DFT results

When gaseous Fe(NO) (name: nitrosyliron) is calculated with r2SCAN-D4//ωB97X-D3(BJ) (remark: not checked against measurements), the VDE of the anion is 1.32 eV.
We ran HSE06 hybrid DFT on Pd on Si's site in 4H-SiC (space group P63mc) (on the hexagonal site of Si, net spin 0 μB at charge +2 and 1 μB at charge +1) and found that its ΔQ in the one-dimensional configuration coordinate diagram (+2/+1) is 0.82 amu^½ Å and its max. atomic displacement, +2/+1 is 0.10 Å.
We ran LAK on r2SCAN geometries on an In atom (neighbours O at 2.06, 2.09, 2.17, 2.19 and 2.24 Å; nearest metal Ga at 2.71 Å; 4.98 Å from the defect) at an O vacancy (charge +1; the missing O was bonded to 1 Ga and 3 Zn; nearest metals Zn at 1.8 Å, Zn at 1.8 Å, Zn at 2.1 Å, Ga at 2.7 Å and In at 3.5 Å) in amorphous phase of In-Ga-Zn-O with 1:2:1 cation stoichiometry (remark: a learned potential made the glass; it may ionize in a larger cell; this form is never the stable one in HSE06) and found that its N_s↑ − N_s↓ in the atom's PAW sphere is 0.004 electrons, its p component of the local spin magnetization in the PAW sphere is 0.001 electrons and its atomic d spin population ρ_d within the PAW radius is 0.000 electrons.
We ran B2GP-PLYP-D3(BJ)//ωB97X-D3(BJ) on the gas-phase reaction e + InCl2I → InCl2 + I⁺ + 2e (remark: not checked against measurements) and found that its thermochemical threshold E_th(0 K) is 12.91 eV.
When dissociative ionization of gaseous WH by electron impact to give W + H⁺ + 2 e⁻ is calculated with PBE0-D3(BJ)//ωB97X-D3(BJ) (remark: not checked against measurements; a ground state's spin is unsure), the thermochemical threshold E_th(0 K) is 16.39 eV.
When a vacuum-separated HfO2 (110) slab containing 3 cation planes and constructed from the tetragonal structure (space group P42/nmc) (3.6 x 3.6 x 5.2 Å reference cell for hkl, uncovered surfaces) is calculated with r2SCAN+rVV10 (remark: not checked against measurements; the film left that phase as it relaxed, and what it became depends on the search), the surface excess energy per unit area relative to the parent crystal, averaged over both sides is 1.695 J/m2, the E − E(bulk monoclinic P21/c) is 1044.5 meV per cation and the vacuum-level difference ΔE_vac between the two sides (absolute value) is 0.01 eV.
We ran rev-vdW-DF2 on an ordered monolayer of the thiol C4H10S (R-SH → RS* + ½ H2, R = butyl) on bare TiN(100) surface (surface density 3.74 molecules per nm², 1 in each cell) (remark: this kind of calculation missed its lab check; such tilts were far too large) and found that its inclination of the molecular tails to the surface normal is 57 deg.
When the aqueous cleavage of the Si-Si bond of Si(AsH2)(SiH3)(OH)-SiH3 (a cluster model of silicon with arsenic) by F⁻ (3 added explicit waters, c(etchant) = 1 mol/L, along the associative path) is calculated with r2SCAN-D4/SMD//B3LYP-D4 (remark: this method missed its lab check), the G(reactant complex) − G(separated reactants) at 25 °C is 16.7 kJ/mol, the ΔG‡(TS1) vs. separated reactants (Si–F formation, 25 °C) is 39.1 kJ/mol, the free energy of the adduct intermediate relative to the isolated reactants at 25 °C is 27.3 kJ/mol, the free-energy change at 25 °C on going from the separated reactants to the second transition state (in which Si–Si breaks and H is transferred) is 71.9 kJ/mol and the Gibbs energy ΔG of the post-reactive complex relative to the reactants at infinite separation (25 °C) is -58.3 kJ/mol.
We ran a collision-limit estimate on ωB97M(2)//PBE0-D3(BJ) on the gas-phase reaction ZnF(OH) → ZnF + OH (remark: not checked against measurements) and found that its upper limit of log10 k∞ (k∞ in s⁻¹) at 200 °C is -27.6, its upper limit of log10 k∞ (k∞ in s⁻¹) at 300 °C is -19.8 and its upper limit of log10 k∞ (k∞ in s⁻¹) at 400 °C is -14.3.
When the reaction 7 AlH3(N(CH3)3)(g) + TiF4(g) → Al3Ti(s) + 4 AlH2F(g) + 7 N(CH3)3(g) + 13/2 H2(g) is calculated with ωB97M-V with measured sublimation enthalpies and rev-vdW-DF2's formation energy of the solid (remark: this method missed its lab check), the enthalpy change of the reaction at 298 K is 2.23 eV.
We ran LAK on r2SCAN geometries on F-43m InP containing 3.1×10²⁰ cm⁻³ of Si_P defects (1.56% of P sites) (periodically arranged neutral impurities, cell dimensions from r2SCAN+rVV10 for the undoped crystal, no spin-orbit interaction) (remark: the same calculation in HSE06 missed its lab check) and found that its doping-induced increase in optical bandgap is 0.120 eV.
When the aqueous half-reaction [Cu(CN)(H2O)4]⁺ + e⁻ ⇌ [Cu(CN)(H2O)3] + H2O (ligand, in any protonation state: cyanide) is calculated with PBE0-D3(BJ)/SMD//B3LYP-D4 with no outer waters and a literature proton hydration energy (remark: the same calculation in ωB97M-V/SMD missed its lab check; the method's mean absolute error on like measurements is 0.38 V), the E⁰ vs. standard hydrogen electrode is 0.73 V.
When the second transition state in the aqueous oxidation of the Ge-Si bond of GeH-Si at a corner of a ten-atom cage cut from silicon and capped with H, as on a (111) face, with Si elsewhere (a cluster model of SiGe) by peracetic acid (3 further explicit waters, etchant at 1 mol/L, multistep oxidation; at this point: Ge-O forms, Ge-Si breaks, O-O breaks and 2 H transfers) is calculated with B3LYP-D4/C-PCM, the distance between the central Ge and the leaving Si is 2.509 Å, the imaginary frequency (absolute value) is 478 1/cm, the Ge···O distance for the bond being formed is 2.615 Å and the angle between the forming bond and the leaving-group bond is 41 deg.
We ran optB88-vdW//r2SCAN+rVV10 on the reaction Ru(tmm)(CO)3 → Ru(tmm)(CO)2* + CO (Ru(tmm)(CO)3 = tricarbonyl(trimethylenemethane)ruthenium) at a full inhibitor layer of bis(dimethylamino)dimethylsilane (bound by SiMe2(NMe2)2 + H* → SiC4H12N* + C2H7N; 1.8 per nm²) on amorphous Al2O3 with 7.2 OH per nm² (1.11 nm² cell) (remark: not checked against measurements; from a constrained structure, not a true saddle; one patch of a glass that a learned potential made; the slab has a lower form) and found that its transition-state energy referenced to the reactants at infinite separation is 1.72 eV, its activation barrier from the adsorbed state is 2.44 eV and its shift of the transition-state energy by the inhibitor, inhibited less uninhibited surface, each at its best site is 1.15 eV.
When gaseous GeCl2(NEt2)⁺ (singlet, cation of: dichloro(diethylamido)germanium) is calculated with ωB97X-D3(BJ) (remark: the ion is at best metastable), the ZPE correction is 3.919 eV.
We ran B3LYP-D4/C-PCM on the first transition state in the aqueous cleavage of the Si-Si bond of Si(OH)3-SiH3 (a cluster model of silicon) by water (6 further explicit waters, in pure water, associative path; at this point: Si-O forms and H transfer) and found that its distance between the central Si and the leaving Si is 2.358 Å, its imaginary frequency (absolute value) is 383 1/cm, its Si···O distance for the bond being formed is 1.883 Å and its angle between the forming bond and the leaving-group bond is 89 deg.
When the reaction CHO2* + H2O → HCOOH + OH* at a full inhibitor layer of HCOOH (bound by HCOOH + OH* → CHO2* + H2O; 4.1 per nm²) on a-SiO2 with an OH site density of 4.1 sites/nm² (in-plane cell area 1.45 nm²) is calculated with ωB97M-V//r2SCAN+rVV10 (remark: r2SCAN+rVV10 missed its lab check on layers' densities and losses; one patch of a glass that a learned potential made; the reference surface relaxed to a lower form; the slab has a lower form), the activation barrier from the adsorbed state is 0.37 eV, the transition-state energy referenced to the reactants at infinite separation is -0.17 eV, the ΔE_r for forming the adsorbed products from the non-interacting reactants is -0.77 eV, the overall reaction energy, separated reactants to separated products is -0.25 eV and the energy of desorption of the volatile product is 0.52 eV.
When substitutional Zn on the Sn site in a freestanding puckered SnS monolayer is calculated with r2SCAN+rVV10 (remark: not checked against measurements), the formation energy when neutral (from hcp Zn and α-Sn) is -0.19 eV.
We ran r2SCAN+rVV10 on the reaction B-N + NH3 → B-NH2 + H-N of one molecule with one B-N bond in a-BN (sp²) (one typical site with d(B–N) = 1.47 Å, CN(attacked B) = 3 N, CN(leaving N) = 3 B, ∠B–N–B = 110° and 122° to this bond, no molecule present yet) (remark: the glass is a bond-switching model) and found that its Bader effective charge of the B being attacked is 2.27 e and its QTAIM charge of the leaving N atom is -2.25 e.
When an isolated system of one neutral titanium atom and one neutral ruthenium atom (lowest electronic state found, classical scattering, repulsive part of the potential, vs. center-of-mass energy) is calculated with scalar-relativistic ωB97M-V (remark: not checked against measurements), the cross section for momentum transfer at an energy of 100 eV is 3.55 Å², the cross section for momentum transfer at an energy of 300 eV is 2.34 Å², the cross section for momentum transfer at an energy of 1000 eV is 1.34 Å² and the cross section for momentum transfer at an energy of 3000 eV is 0.684 Å².
When an oxygen divacancy in alpha-quartz GeO2 (space group No. 152) (charge +1, spin 1/2, about C1 symmetry, nucleus: Ge with 2 O at 1.78 Å and 1 Ge at 2.56 Å, with the most spin) is calculated with PBEsol on HSE06 geometries (remark: this charge is never the stable one; the isotropic part lacks core polarization), the ⁷³Ge isotropic HF parameter a is -360 MHz and the ⁷³Ge anisotropic hf coupling A_aniso (A∥ = A_iso + 2A_aniso) is -18.9 MHz.
When a C atom (bonded to 3 H and N; one of 2 alike) of gaseous 1-dimethylamino-2-methyl-2-propanol (Hdmamp) (free gas-phase molecule) is calculated with r2SCAN ΔSCF on r2SCAN+rVV10 geometries, the C 1s core ionization energy (vacuum-level reference, calibrated using one measured peak) is 291.37 eV, the E_B(C 1s) − E_B(C 1s of C bonded to 4 H in gas-phase CH4) is 0.53 eV, the C 1s CLS in the initial-state approximation, relative to C bonded to 4 H in an isolated CH4 molecule is 1.17 eV and the C 1s BE shift due to final-state effects, referenced to C with 4 bonded H neighbors in CH4 vapor is -0.64 eV.
We ran transition-state theory on ωB97M-V//r2SCAN+rVV10 on the reaction NH2* + Hacac → acac* + NH3 (Hacac = acetylacetone (enol)) on AlN(0001) slab in which three of every four top aluminum atoms carry NH2 and the fourth carries NH3 (1.00 nm² supercell, gas pressure 10 Pa) (remark: r2SCAN+rVV10 missed its lab check on sticking probabilities; an upper limit; from a constrained structure, not a true saddle; the polar slab has an unscreened field; with estimated vibrations) and found that its log10[k(250 °C)/s⁻¹] for the adsorbed precursor state reacting is -26.1.
We ran harmonic transition-state theory on rev-vdW-DF2 on the reaction Al(CH3)2Cl2* + NiCl* → Al(CH3)Cl2* + Ni(CH3)Cl* on the Al/Ni-terminated NiAl(110) surface (remark: this method missed its lab check on barriers; only an estimate, as no saddle converged) and found that its log10 k_fwd (s⁻¹ per site, unit coverages) at 200 °C is 3.8, its log10 k_fwd (s⁻¹ per site, unit coverages) at 300 °C is 5.2, its log10 k_fwd (s⁻¹ per site, unit coverages) at 400 °C is 6.2 and its 300 °C reverse rate constant per site at unit coverages, log10(k/s⁻¹) is -0.1.